{"compound": "M'-yttrium tantalate", "system": "neutral Y vacancy (V_Y), 24-atom supercell, elemental reference states", "method": "r2SCAN+rVV10", "formation energy [eV]": 15.88}
{"compound": "Sc2InN3", "space_group": "I4/mmm, tetragonal", "system": "neutral In-on-Sc antisite (In_Sc), 30-atom supercell, elemental reference states", "method": "PBEsol", "remark": "doubtful: it includes the strain energy of another functional's geometry", "formation energy [eV]": 4.41}